According to r²SCAN molecular dynamics, the recoil ejection of HfCl from the surface of chlorinated monoclinic HfO2(-111) (2.3 terminal Cl nm⁻², 6.9 bridging Cl nm⁻²) (kick along the outward normal to the group HfCl as a whole with ligands that it shared with its neighbours, which has 6 Hf-O, 1 Hf-Cl and 1 Cl-Hf bonds to the surface and whose Hf lies 2.88 Å below the highest atom, 1.31 nm² cell at 0 K) (remark: not checked against measurements) has an est. post-escape outward K.E. of HfCl3O (recoil energy 16.31 eV) of 0.90 eV, an est. post-escape outward K.E. of HfCl3O (recoil energy 17.21 eV) of 1.47 eV, an est. post-escape outward K.E. of HfCl3O (recoil energy 20.89 eV) of 3.09 eV and an est. post-escape outward K.E. of HfCl3O (recoil energy 29.3 eV) of 9.08 eV.